{"compound": "gas-phase electron-impact dissociative ionization e + ReO3(NH2) → ReO3⁺ + NH2 + 2e", "method": "B2GP-PLYP-D3(BJ)//ωB97X-D3(BJ)", "remark": "not checked against measurements", "thermochemical threshold at 0 K [eV]": 14.32}
{"compound": "Mo(110) slab with a p(2×1) array of O adatoms in threefold-coordinated hollows (½ monolayer)", "system": "surface Mo atom (bonded to O and 10 Mo, and to F of the adsorbate; 1.1 Å below the adsorbate-free surface's top heavy atom; one of 3 alike) beside intact adsorbed hexafluorobutadiene, coverage 0.89 × 10¹⁴ cm⁻²", "method": "r2SCAN on r2SCAN+rVV10 geometries", "remark": "a bond of the surface opens", "Mo Bader charge (ground state) [e]": 0.54, "Bader charge of Mo with the core hole (hole charge included) [e]": 0.10, "CLS_max − CLS_min for Mo 3d5/2 over like atoms (initial state) [eV]": 0.11}